First-principles data

crystal; case; functional; remark; potential energy U, with U = 0 for the slab at rest and the projectile infinitely far away [eV]
Si(100)-(2×1), with one Cl on each dimer atom; one impact of a neutral 50 eV Ar atom, incident at 55° from the normal, on a line that passes 1.76 Å from Cl 1.9 Å above the top and 0.50 Å from Cl 1.9 Å above the top, slab at 0 K, at the moment of the greatest force on the projectile; r2SCAN+rVV10 on r2SCAN geometries; "not checked against measurements; one trajectory, not a mean"; 21.47
bare Pt(111); one impact of a neutral 14.3 eV Xe atom, incident at 45° from the normal, on a line that passes 1.61 Å from Pt at the top and 1.20 Å from Pt at the top, slab at 0 K, at the moment of the greatest force on the projectile; PBEsol on r2SCAN geometries; "not checked against measurements; one trajectory, not a mean"; 3.89
clean W(100); one impact of a neutral 15 eV He atom, incident along the normal, on a line that passes 1.21 Å from W at the top and 1.58 Å from W at the top, slab at 0 K, at the moment of the greatest force on the projectile; RPBE on r2SCAN geometries; "not checked against measurements; one trajectory, not a mean"; 13.14
SiO2 (amorphous, 1.4 free OH/nm²); one impact of a neutral 35 eV Ar atom, incident along the normal, aimed at a point 0.1 Å from the highest Si atom, on a line that passes 1.28 Å from O at the top and 1.96 Å from H 0.1 Å above the top, slab at 0 K, at the moment of the greatest force on the projectile; PBEsol on r2SCAN geometries; "not checked against measurements; one trajectory, not a mean; a learned potential made the glass"; 15.74
(0001)-oriented graphite; one impact of a neutral 5 eV Ar atom, θ_i = 60° from the normal, impact parameters b_1 = 1.79 Å and b_2 = 1.37 Å (both top-layer C), T_s = 0 K, at F_max on the projectile; RPBE on r2SCAN geometries; "not checked against measurements; one trajectory, not a mean"; 1.16
clean (-111) surface of monoclinic HfO2; one impact of a neutral 25 eV Cl atom, incident along the normal, on a line that passes 0.80 Å from O 1.2 Å below the top and 1.59 Å from Hf 1.2 Å below the top, slab at 0 K, at the moment of the greatest force on the projectile; r2SCAN+rVV10 on r2SCAN geometries; "not checked against measurements; one trajectory, not a mean"; 12.38
clean Cu(111); one impact of a neutral 25 eV F atom, arriving at 90° to the surface plane, directed at a point 0.1 Å from the highest copper atom, line of approach 0.10 Å from top Cu and 1.36 Å from Cu 2.1 Å down from the top, target at 0 K, as the force on the impinging particle reaches its maximum; r2SCAN; "not checked against measurements; the pseudopotentials make the closest collision's repulsion too low; one trajectory, not a mean"; 18.71
bare Si0.5Ge0.5(100), with buckled dimers (p(2×2)); one impact of a neutral 25 eV Ar atom, incident along the normal, aimed at a point 0.1 Å from the highest Si atom, on a line that passes 0.10 Å from Si 0.9 Å below the top and 1.97 Å from Ge 3.1 Å below the top, slab at 0 K, at the moment of the greatest force on the projectile; RPBE on r2SCAN geometries; "not checked against measurements; one trajectory, not a mean"; 13.05